Crystal, System, Functional, Remark, Result
•N≡Si2Ga center near the Si₃N₄ interface with polar Al₀.₂₅Ga₀.₇₅N surfaces, "1.5 Å into the amorphous Si3N4 from interface 1, the metal face, (0001), of Al0.25Ga0.75N against Si3N4, total charge 0, reaction: N-H → bare N + H on a nearby anion", r2SCAN meta-GGA, one path at one site in one model; only H's modes are counted; not checked against measurements, "zero-point energy correction to the forward activation energy, with hydrogen -0.144 eV; ZPE(TS) − ZPE(initial state), D isotope -0.102 eV; ZPE correction to the reverse activation energy (H) -0.136 eV; zero-point energy correction to the reverse barrier for deuterium -0.096 eV; ZPE correction to the reaction energy (H) -0.009 eV; ZPE correction to the reaction energy (D) -0.006 eV"
"near-interface regular Si–O bond, a-Al₂O₃ on a-SiO₂", "0.4 Å into the amorphous Al2O3 from interface 1, total charge 0, reaction: Si-O + H2 → Si-H + H-O", r2SCAN meta-GGA, "one path at one site in one model; more than one step, with one saddle converged; only H's modes are counted, with one too many at the saddle; not checked against measurements", "zero-point energy correction to the forward activation energy, with hydrogen 0.079 eV; ZPE(TS) − ZPE(initial state), D isotope 0.056 eV; ZPE correction to the reverse activation energy (H) -0.105 eV; zero-point energy correction to the reverse barrier for deuterium -0.074 eV; ZPE correction to the reaction energy (H) 0.184 eV; ZPE correction to the reaction energy (D) 0.130 eV"
regular Si-N bond near the Si₃N₄/Si(001) interface, "0.5 Å into the Si from interface 1, total charge 0, reaction: among the atoms of Si-N + HF, a step that breaks F-H and forms Si-F and N-H", r2SCAN meta-GGA, "one path at one site in one model; a more direct path may be much lower; only H's modes are counted, with one too many at the saddle; not checked against measurements", "zero-point energy correction to the forward activation energy, with hydrogen -0.047 eV; ZPE(TS) − ZPE(initial state), D isotope -0.033 eV; ZPE correction to the reverse activation energy (H) -0.089 eV; zero-point energy correction to the reverse barrier for deuterium -0.063 eV; ZPE correction to the reaction energy (H) 0.043 eV; ZPE correction to the reaction energy (D) 0.030 eV"
Si dangling bond (backed by three N) near the SiO₂/Si₃N₄ interface, "6.8 Å into the amorphous Si3N4 from interface 1, total charge 0, reaction: Si-H → bare Si + H on a nearby anion", r2SCAN meta-GGA, "one path at one site in one model; only H's modes are counted, with one too many at the saddle; not checked against measurements", "zero-point energy correction to the forward activation energy, with hydrogen 0.007 eV; ZPE(TS) − ZPE(initial state), D isotope 0.005 eV; ZPE correction to the reverse activation energy (H) -0.058 eV; zero-point energy correction to the reverse barrier for deuterium -0.041 eV; ZPE correction to the reaction energy (H) 0.065 eV; ZPE correction to the reaction energy (D) 0.046 eV"
interfacial Si dangling bond with two Si and one Ge neighbours at HfO₂/SiO₂ on Si₀.₅Ge₀.₅(001) coherently strained to Si, "0.5 Å into the Si0.5Ge0.5 from interface 1, the upper (001) face of Si0.5Ge0.5 against SiO2, total charge +1, reaction: Si-H → bare Si + H in a nearby bond", r2SCAN meta-GGA, "one path at one site in one model; the products have a lower arrangement; a carrier stays in the bands, so the reacting atoms have another charge; only H's modes are counted; the same calculation in HSE06 missed its lab check", "zero-point energy correction to the forward activation energy, with hydrogen -0.062 eV; ZPE(TS) − ZPE(initial state), D isotope -0.044 eV; ZPE correction to the reverse activation energy (H) -0.072 eV; zero-point energy correction to the reverse barrier for deuterium -0.051 eV; ZPE correction to the reaction energy (H) 0.010 eV; ZPE correction to the reaction energy (D) 0.007 eV"
reaction MoH2Cp2* → MoH2(cyclo[CCHCHCHCH])(Cp)* + H* on Mo(110) precovered with 4.6 H per nm², 1.75 nm² surface supercell, rev-vdW-DF2, -, zero-point energy correction to the forward activation energy -0.17 eV
trivalent silicon center bonded to one Si and two O atoms near the interface in SiO₂-covered Si₀.₇₅Ge₀.₂₅(110) strained to match Si, "1.4 Å into the amorphous SiO2 from interface 1, total charge 0, reaction: Si• + H2S → Si-SH + H", r2SCAN meta-GGA, "one path at one site in one model; the bonds that change differ from those named; the released atom ends up bonded, not free; may include a change elsewhere in the stack; only H's modes are counted; not checked against measurements", "zero-point energy correction to the forward activation energy, with hydrogen -0.089 eV; ZPE(TS) − ZPE(initial state), D isotope -0.063 eV; ZPE correction to the reverse activation energy (H) -0.096 eV; zero-point energy correction to the reverse barrier for deuterium -0.068 eV; ZPE correction to the reaction energy (H) 0.007 eV; ZPE correction to the reaction energy (D) 0.005 eV"
an O vacancy near the interface of amorphous Al2O3 on monolayer MoS2, "3.7 Å into the amorphous Al2O3 from interface 1, total charge +1, reaction: H in the O vacancy → the vacancy + H on a nearby anion", r²SCAN+rVV10, one path at one site in one model; only H's modes are counted; not checked against measurements, "zero-point energy correction to the forward activation energy, with hydrogen -0.045 eV; ZPE(TS) − ZPE(initial state), D isotope -0.032 eV; ZPE correction to the reverse activation energy (H) -0.165 eV; zero-point energy correction to the reverse barrier for deuterium -0.116 eV; ZPE correction to the reaction energy (H) 0.119 eV; ZPE correction to the reaction energy (D) 0.084 eV"
a Si dangling bond (backed by two Si and one O) near the interface of HfO2 on Si(001), "0.6 Å into the Si from interface 2, the lower (001) face of Si against HfO2, total charge 0, reaction: Si-H → bare Si + H on a nearby anion", r2SCAN meta-GGA, "one path at one site in one model; an end point may not be fully relaxed; only H's modes are counted, with one too many at the saddle; the same calculation in HSE06 missed its lab check", "zero-point energy correction to the forward activation energy, with hydrogen -0.068 eV; ZPE(TS) − ZPE(initial state), D isotope -0.048 eV; ZPE correction to the reverse activation energy (H) -0.138 eV; zero-point energy correction to the reverse barrier for deuterium -0.097 eV; ZPE correction to the reaction energy (H) 0.070 eV; ZPE correction to the reaction energy (D) 0.050 eV"
"near-interface Ge dangling bond backed by three O, GeO₂ on Ge(001)", "3.7 Å into the amorphous GeO2 from interface 2, total charge 0, reaction: Ge-H + HCl → Ge-Cl + H2", r2SCAN meta-GGA, one path at one site in one model; an end point may not be fully relaxed; the reactants have a lower arrangement; only H's modes are counted; not checked against measurements, "zero-point energy correction to the forward activation energy, with hydrogen -0.090 eV; ZPE(TS) − ZPE(initial state), D isotope -0.063 eV; ZPE correction to the reverse activation energy (H) -0.031 eV; zero-point energy correction to the reverse barrier for deuterium -0.022 eV; ZPE correction to the reaction energy (H) -0.058 eV; ZPE correction to the reaction energy (D) -0.041 eV"
near-interfacial oxygen vacancy in the Al₂O₃/Al₀.₂₅Ga₀.₇₅N(0001) system, "1.1 Å into the amorphous Al2O3 from interface 1, the Ga face, (0001), of Al0.25Ga0.75N against Al2O3, total charge +2, reaction: H in the O vacancy + H on a nearby anion → the vacancy + H2", r2SCAN meta-GGA, "one path at one site in one model; the reactants have a lower arrangement; only H's modes are counted, with one too many at the saddle; not checked against measurements", "zero-point energy correction to the forward activation energy, with hydrogen -0.113 eV; ZPE(TS) − ZPE(initial state), D isotope -0.080 eV; ZPE correction to the reverse activation energy (H) 0.005 eV; zero-point energy correction to the reverse barrier for deuterium 0.004 eV; ZPE correction to the reaction energy (H) -0.118 eV; ZPE correction to the reaction energy (D) -0.083 eV"
a Si dangling bond (backed by two C and one O) near the interface of SiO2 on 3C-SiC(001), "0.8 Å into the 3C-SiC from interface 2, total charge 0, reaction: Si• + H2 → Si-H + H", r2SCAN meta-GGA, one path at one site in one model; only H's modes are counted; the same calculation in HSE06 missed its lab check, "zero-point energy correction to the forward activation energy, with hydrogen -0.074 eV; ZPE(TS) − ZPE(initial state), D isotope -0.052 eV; ZPE correction to the reverse activation energy (H) -0.017 eV; zero-point energy correction to the reverse barrier for deuterium -0.012 eV; ZPE correction to the reaction energy (H) -0.057 eV; ZPE correction to the reaction energy (D) -0.040 eV"
an O vacancy near the interface of amorphous Al2O3 on SnO(001), "1.1 Å into the amorphous Al2O3 from interface 1, total charge +2, reaction: H in the O vacancy + H on a nearby anion → the vacancy + H2", r²SCAN+rVV10, "one path at one site in one model; the products have a lower arrangement; only H's modes are counted, with one too many at the saddle; not checked against measurements", "zero-point energy correction to the forward activation energy, with hydrogen -0.063 eV; ZPE(TS) − ZPE(initial state), D isotope -0.044 eV; ZPE correction to the reverse activation energy (H) 0.064 eV; zero-point energy correction to the reverse barrier for deuterium 0.045 eV; ZPE correction to the reaction energy (H) -0.127 eV; ZPE correction to the reaction energy (D) -0.090 eV"
an O vacancy near the interface of orthorhombic HfO2(100) on amorphous SiO2, "0.6 Å into the amorphous SiO2 from interface 1, total charge 0, reaction: among the atoms of the O vacancy + H2, a step that breaks Hf-H, Hf-H and Si-H and forms Hf-H, Hf-H and Si-H", r2SCAN meta-GGA, one path at one site in one model; a more direct path may be much lower; only H's modes are counted; not checked against measurements, "zero-point energy correction to the forward activation energy, with hydrogen -0.048 eV; ZPE(TS) − ZPE(initial state), D isotope -0.034 eV; ZPE correction to the reverse activation energy (H) -0.048 eV; zero-point energy correction to the reverse barrier for deuterium -0.034 eV; ZPE correction to the reaction energy (H) 0.000 eV; ZPE correction to the reaction energy (D) 0.000 eV"
V_O centre in the near-interface region of Al₂O₃ on cation-terminated In₀.₅Ga₀.₅As(001), "2.0 Å into the amorphous Al2O3 from interface 1, the upper cation-terminated (001) face of In0.5Ga0.5As against Al2O3, total charge +2, reaction: H in the O vacancy + H on a nearby anion → the vacancy + H2", r2SCAN meta-GGA, one path at one site in one model; only H's modes are counted; not checked against measurements, "zero-point energy correction to the forward activation energy, with hydrogen -0.135 eV; ZPE(TS) − ZPE(initial state), D isotope -0.095 eV; ZPE correction to the reverse activation energy (H) 0.070 eV; zero-point energy correction to the reverse barrier for deuterium 0.050 eV; ZPE correction to the reaction energy (H) -0.205 eV; ZPE correction to the reaction energy (D) -0.145 eV"
"three-coordinated Si defect (2 × Si, 1 × O neighbors) near the interface of Si(001) with Al₂O₃", "0.6 Å into the Si from interface 2, the lower (001) face of Si against Al2O3, total charge 0, reaction: Si-H + HF → Si-F + H2", r2SCAN meta-GGA, "one path at one site in one model; r2SCAN's zero-point terms may not suit the hybrids; only H's modes are counted, with one too many at the saddle; not checked against measurements", "zero-point energy correction to the forward activation energy, with hydrogen -0.017 eV; ZPE(TS) − ZPE(initial state), D isotope -0.012 eV; ZPE correction to the reverse activation energy (H) 0.090 eV; zero-point energy correction to the reverse barrier for deuterium 0.064 eV; ZPE correction to the reaction energy (H) -0.107 eV; ZPE correction to the reaction energy (D) -0.076 eV"